DFT results

Q: What does LAK on r2SCAN geometries give for a Zn atom (bonded to 3 O; to 4 O without the defect; 1.85 Å from the defect) at an O vacancy (charge 0; the missing O was bonded to 1 In and 2 Zn; nearest metals Zn at 1.9 Å, In at 1.9 Å, Zn at 2.3 Å, Ga at 2.8 Å and Ga at 3.0 Å) in amorphous InGaZnO4 (remark: such values missed their lab check; a learned potential made the glass)?
A: The C_Q (e²qQ/h) of ⁶⁷Zn is 21.9 MHz.